{"compound": "interstitial F at the Σ5 (310)[001] symmetric tilt grain boundary in θ-CuAl2", "system": "boundary loaded with 1.1 solute atoms per nm²", "method": "r2SCAN", "remark": "not checked against measurements; may include another fault beside the boundary", "segregation energy at the most favourable site relative to the corresponding bulk CuAl₂ site, negative if bound [eV]": -0.11}